DFT results

formula	theory	result
Cu/Co1/Ni3/Co1/Rh1/Zn1 stack under +2% strain	spin-polarised PBEsol	φ 4.60 eV
gold (100) surface covered in turn by MgO, MnO and NiO layers at a compressive strain of 1.5%	our DFT code (r2SCAN)	φ 3.82 eV; ordering energy 33.3 meV; film stress -2.47 N/m; ideal work of adhesion 1.48 J/m2
Pt/Ni1/Co3/Pt1/Zn1 at −2.5% strain	spin-polarised PBEsol	φ 4.58 eV
Pd(100)|MgO|NiO|MgO at +0.5% strain	VASP (PBE+U)	φ 3.37 eV; ordering energy 75.4 meV; ideal work of adhesion 0.695 J/m2